ZnRh2Se4 [Fd-3m], Tm on Zn's site / DFT-HSE06 (remark: further charges may be stable; 4f levels left out) / trap level E_t − E_v (1+/0): 1.31 eV / trap depth E_c − E_t (1+/0): 0.02 eV
monoclinic indium gallium zinc oxide (InGaZnO4) [P2/m, #10], hafnium-magnesium pair (Hf_{In}–Mg_{Zn}), compositionally ordered alloy / DFT-HSE06 / total magnetic moment in charge state +1: 0 μ_B
Zn2NiO4 [Imma], (101) surface, ending in half a plane of Zn over Zn and 4 O / DFT-r2SCAN / Zn surface-atom displacement along the outward normal, referenced to the slab center: -0.14 Å
orthorhombic Ag2BaSiS4 (010) [I222, #23], terminated by 2 S over BaAg2Si / DFT-r2SCAN / surface energy σ: 0.3 J/m^2
Cr3Si-type AlMo3 (111), terminated by Al over 3 Mo / DFT-r2SCAN / workfunction: 4.2 eV
Sn(SO3)2 [P21/c], interstitial H / r2SCAN with HSE06 band edges / FWHM at 300 K of the luminescence from hole capture by a centre of charge -1: 0.72 eV
monoclinic In2BaO4 [P2_1/m, #11], barium vacancy (V_{Ba}) / r2SCAN with HSE06 band edges / trap level E_t − E_v (1-/2-): 1.12 eV / trap depth E_c − E_t (1-/2-): 2.58 eV
UOBr2 [Cm] / r2SCAN+rVV10 / energy above the convex hull: 3 meV/atom / E_coh: 5.35 eV atom⁻¹ / calculated density: 7.24 g/cm³ / spin-orbit-corrected formation energy per atom: -2.401 eV atom⁻¹ [lab value: UOBr2 (phase not stated): formation enthalpy = -973.6 kJ/mol (298 K)]
monoclinic HfPbI6 [C2/m, #12] / DFT-HSE06 / theoretical 1L band gap: 2.90 eV
podlesnoite (BaCa2C2O6F2), (110) facet, terminated by a half layer of Ba over 2 O, from the bulk band edges / DFT-r2SCAN / IP: 5.4 eV
Ti0.625Hf0.375O2 [Pbca, #61], random solid solution / DFT-r2SCAN / mixing energy: 19.8 meV/atom / regular-solution interaction parameter: 0.253 eV per shared site / calculated density: 6.16 g/cm³ / volume expansion relative to Vegard's rule: 0.2 %
triclinic C11H16Cl3N5Pd [P-1, #2], carbon vacancy (V_{C}), Wyckoff 2i, at 0.05 0.22 0.07 in direct coordinates / r2SCAN+rVV10 with HSE06 band edges (remark: further charges may be stable) / unpaired-electron count n_unp at a net charge of 0: 0.00 / unpaired-electron count n_unp at a net charge of -1: 1 / unpaired-electron count n_unp at a net charge of -2: 0.00
wurtzite zinc monoxide [P6_3mc, #186], vacancy-mediated fluorine diffusion on the oxygen sublattice, +1 charge state / DFT-r2SCAN / 2D migration barrier in the (0 0 1) plane: 2.32 eV / highest solute-jump saddle-point energy E_sp: 2.30 eV / migration barrier ΔE_m in all three dimensions (upper limit): 2.73 eV
orthorhombic CrBa2O4 (100) [Pnma, #62], terminated by O (out of BaO) over Ba (out of BaO) and Ba, from the bulk band edges / r2SCAN+U / IP: 2.7 eV
orthorhombic Pt3Rb2S4 [Fmmm, #69], oxygen-for-sulfur substitution (O_{S}), at the allowed chemical potentials that minimize its formation energy / r2SCAN+rVV10 with HSE06 band edges / formation energy for E_F in the middle of the band gap: 1.65 eV
Sr2SiTe2S2 [P21/m], (10-4) surface, ending in Sr0.5Te0.5 (out of Sr2SiTe2S2) over half a plane of Sr2SiTe2S2, Sr1.5SiTe1.5S2 (out of Sr2SiTe2S2) and Sr2SiTe2S2, from the bulk band edges / r2SCAN+rVV10 / electron affinity χ: 2.1 eV
HfSiO4 [I41/amd], Ti on Hf's site next to a vacancy of Hf / DFT-HSE06 (remark: the host may rearrange around Ti_Hf–v_Hf(+2); the host may rearrange around Ti_Hf–v_Hf(+1)) / trap level E_t − E_v (2+/1+): 0.74 eV / trap depth E_c − E_t (2+/1+): 6.50 eV
cubic Y2CaO4 (111) [Fd-3m, #227], terminated by a half layer of Y over Ca / DFT-r2SCAN / surface energy σ: 1.5 J/m^2
MgAl2O4 spinel [Fd-3m], Li on Mg's site / DD-RSH-CAM (remark: further charges may be stable) / zero-phonon line (ZPL) for electron capture at q = 0: 6.65 eV / relaxation energy for electron capture in charge state 0: 1.85 eV / mean phonon energy E_ph for capture of an electron by the 0 charge state: 77 meV / lower bound on the HR factor for electron capture at charge 0: 24.1 / classical CC-diagram barrier to nonradiative electron trapping by a defect of charge 0: 3.10 eV / free-to-bound emission peak (radiative electron capture, initial q = 0): 4.79 eV
cubic AlRhFeTi [F-43m, #216], hydrogen interstitial defect (H_{i}), at the allowed chemical potentials that minimize its formation energy / r2SCAN with HSE06 band edges / formation energy for E_F in the middle of the band gap: 1.57 eV
tetragonal PrNaO2 [I4_1/amd, #141], fluorine-for-oxygen substitution (F_{O}), at the allowed chemical potentials that minimize its formation energy / r2SCAN with HSE06 band edges (remark: further charges may be stable) / formation energy for E_F in the middle of the band gap: -0.44 eV
orthorhombic SrBa3O4 (130) [Cmmm, #65], terminated by a half layer of Ba over O, from the bulk band edges / DFT-HSE06 / IP: 3.1 eV
BaSF [C2/m], (110) surface, ending in Ba over F, from the bulk band edges / DFT-HSE06 / electron affinity χ: 0.7 eV
alpha-Ga4GeO8 [C2/m], Cr on Ga's site, site 4i at 0.24 0 0.64 / r2SCAN with HSE06 band edges (remark: further charges may be stable) / trap level E_t − E_v (1+/0): 1.64 eV / trap depth E_c − E_t (1+/0): 2.61 eV